DFT-LDA predicts that Cr₂O₃S₃ (Cmm2, no. 35) has a largest local spin magnetic moment μ_spin of 2.033 μB. rVV10 gives H₄FeNiO₄ (P2/m, no. 10) a largest local spin magnetic moment μ_spin of 3.445 μB. DFT (PBE) predicts that Cr₄FeMnS₈ (F4̄3m, no. 216) (remark: not the ground state) has a largest local spin magnetic moment μ_spin of 4.187 μB. DFT (PBE) gives GaFeY (Pnma, no. 62) a largest local spin magnetic moment μ_spin of 2.160 μB. PBE0 predicts that A-type Gd₂O₃ has a largest local spin magnetic moment μ_spin of 6.843 μB. PBE+U gives Rb2VOF4 (Cmcm) a largest local spin magnetic moment μ_spin of 1.050 μB. DFT (PBE) predicts that La2NiSnO6 (P21/c) has a largest local spin magnetic moment μ_spin of 1.553 μB. rev-vdW-DF2 gives Y2CoAlO6 (Pmm2) (on the lattice of Bi2CoAlO6) a largest local spin magnetic moment μ_spin of 2.832 μB.